Simulation summary

DFT (r2SCAN) gives Mg1 S5 Sr4 (I4/mmm) a m$_e$* of 0.46 mₑ. GLLB-SC predicts that ordered Mg$_{0.75}$Hg$_{0.25}$S (P-43m) has a m$_e$* of 0.25 mₑ. DFT (r2SCAN) gives Hf1 La2 O6 Zn1 (R-3) (remark: doubtful: two programs disagree under PBEsol) a m$_e$* of 2.38 mₑ. SG4 predicts that In1 Li1 Se1 Te1 (R3m) has a m$_e$* of 0.12 mₑ. r²SCAN+rVV10 predicts that Cu1 S3 Sc1 Sn1 (Cmc2$_1$) has a m$_e$* of 0.75 mₑ. HISS+SOC gives C2 Cl1 F1 La2 P4 (Pm) a m$_e$* of 0.48 mₑ. DFT (LDA) gives Li1 Na1 Rb2 Se2 (P-4m2) a m$_e$* of 0.23 mₑ. DFT (PBEsol) gives ordered Sc$_{0.5}$In$_{0.5}$N (R-3m) a m$_e$* of 0.71 mₑ. mBJ predicts that Cu1 Li1 S1 (F-43m) has a m$_e$* of 0.33 mₑ. DFT (PBEsol) predicts that Cd2 Hg2 S5 Zn1 (I-4m2) has a m$_e$* of 0.06 mₑ. DFT (PBEsol) gives Li4AgAu3Se4 (C2/m) a m$_e$* of 0.27 mₑ. DFT (PBEsol) gives Cd2 Pb2 Se5 Zn1 (R3m) a m$_e$* of 0.52 mₑ.